Computed values

Crystal	Space group	Functional	Result
BiZnZr	I4/mmm, no. 139	HSE06	enthalpy of formation -0.33 eV per atom
RuGe	P6/mmm	r2SCAN	density of electronic states g(E) within roughly 0.2 eV on either side of the Fermi level 1.074 states/eV per atom
Hf5InPt4	C2/m	r2SCAN	longitudinal wave speed c_L in a polycrystal 3.681 km/s; S-wave velocity of the polycrystalline material 1.655 km/s; θ_D from the mean sound velocity 201.2 K
LiTaO2	P63/mmc	r²SCAN+D3(BJ)	enthalpy of formation -2.63 eV per atom